Computed values

compound & space group & system & functional & remark & result & measured \\
\hline
In$_3$P$_2$As & Pmm2, #25 & - & GFN1-xTB (tight binding) & - & θ$_D$ from elastic constants 222.5 K & - \\
Mg$_2$Zn$_2$STe$_3$ & Pmm2, #25 & constrained to the Mg$_2$Cd$_2$STe$_3$ lattice & r2SCAN & - & ⟨d$_{NN}$⟩ 2.627 angstrom; average of the 4 shortest interatomic distances from the Zn site 2.694 angstrom & - \\
CaMnF4 & I4/mcm & +2.4% biaxial strain in the (001) plane & r2SCANh & - & magnetization M 0.83 μ_B/atom & - \\
CdI2-type SnSe$_2$ & - & under an applied pressure of 3 GPa & rSCAN & - & calculated min. direct gap 1.344 eV & SnSe2 (CdI2 type, P-3m1) at ambient pressure: smallest direct gap 1.97 eV (single crystal, 77 K, allowed direct transitions, optical absorption edge) \\
Sr$_2$SbVO$_6$ & Pm, #6 & -1% strain applied along the [100] axis & PBE & - & near-Fermi-level density of states (DOS, window half-width ≈ 0.2 eV) 0.177 states/eV per atom; spin polarisation near the Fermi level 73.13 %; maximum atom-resolved spin moment 0.637 μ_B; total energy per atom referenced to zero strain 0.468 meV/atom; stress along the uniaxial loading direction (positive for tension) -0.771 GPa & - \\
TiPtSi4 & Amm2 & on the lattice of TiNiSi4 & r2SCAN & - & near-Fermi-level density of states (DOS, window half-width ≈ 0.2 eV) 0.500 states/eV per atom & - \\
MgSn$_2$ZnO$_4$ & P4/nmm, #129 & under an applied pressure of 2 GPa & PBE+D3(BJ) & - & (V − V$_0$)/V$_0$ -4.508 % & - \\
Nb$_2$GaCo$_3$ & P6$_3$/mmc, #194 & - & WC & - & near-Fermi-level density of states (DOS, window half-width ≈ 0.4 eV) 1.282 states/eV per atom & - \\
HfZrMo2N4 & Pmm2 & +1% biaxial strain in the (001) plane & r2SCAN & - & average volume per atom 11.0 Å³ per atom & - \\
Al$_3$FeCo$_2$Ni$_2$ & I4mm, #107 & - & LDA & - & magnetization M 0.58 μ_B/atom & - \\
In3GaTe2S2 & P3m1 & +0.75% biaxial strain in the (0001) plane & PBE+D3(BJ) & - & reciprocal of the direction-averaged inverse hole effective mass 0.198 m₀; total energy per atom referenced to zero strain 0.719 meV/atom; average of the two in-plane principal stresses (tension taken as positive) 0.542 GPa & - \\
Ti$_2$ZrSnO$_8$ & I-4, #82 & - & PBEsol & - & lattice parameter along the a axis 4.930 angstrom; unit-cell edge length c 10.52 angstrom; mass density 5.635 g/cm3; ⟨d$_{NN}$⟩ 1.895 angstrom; d$_{min}$(Ti–first shell) 1.844 angstrom; distance from Ti to its farthest first-shell neighbor 1.861 angstrom & - \\
Cd$_2$AsCl & P3m1, #156 & - & r2SCAN+D3(BJ) & - & formation energy per atom -0.47 eV atom⁻¹ & - \\
InGaN2 & P-4m2 & -2% uniaxial strain along [100] & PBE & - & total energy per atom referenced to zero strain 3.517 meV/atom; stress along the uniaxial loading direction (positive for tension) -4.062 GPa & - \\
YSc$_2$In$_2$N$_5$ & Cmcm, #63 & - & r2SCAN+rVV10 & doubtful: it includes the strain energy of another functional's geometry & formation energy per atom -1.28 eV atom⁻¹ & - \\
Cd$_2$FeClBr$_5$ & P3m1, #156 & - & LDA & - & near-Fermi-level density of states (DOS, window half-width ≈ 0.2 eV) 0.519 states/eV per atom; spin polarisation near the Fermi level -100 %; maximum atom-resolved spin moment 3.504 μ_B & - \\
Sc5In3N8 & Pmm2 & +2.4% uniaxial strain along [010] & PW91 & - & conduction-band effective mass 0.32 m₀ & - \\
zinc-blende CdTe & F-43m & -0.5% uniaxial strain along [111] & PBEsol & doubtful & static dielectric constant ε$_0$ 12.4 & unstrained CdTe (zincblende, F-43m): static permittivity 10.2 (300 K) \\
HfTaMoC$_3$ & P-3m1, #164 & under an applied pressure of 20 GPa & r2SCAN & - & average volume per atom 10.7 Å³ per atom & - \\
K$_2$Au$_3$ & Immm, #71 & - & r2SCAN+D3(BJ) & - & near-Fermi-level density of states (DOS, window half-width ≈ 0.2 eV) 0.197 states/eV per atom & - \\
SiGe & P6$_3$/mmc, #194 & - & PBE & - & mass density 4.572 g/cm3; ⟨d$_{NN}$⟩ 2.636 angstrom; lattice parameter along the a axis 3.781 angstrom; unit-cell edge length c 5.909 angstrom; shortest interatomic distance involving Si 2.636 angstrom & - \\
InAl$_3$PAs$_3$ & Pm, #6 & -0.8% strain applied along the [001] axis & PBEsol & - & average volume per atom 23.3 Å³ per atom & - \\
Cd4SSeTe2 & Pm & - & PBE & - & K$_0$ 41 GPa & - \\
FePtNi$_2$ & R-3m, #166 & - & vdW-DF & - & magnetization M 1.10 μ_B/atom & - \\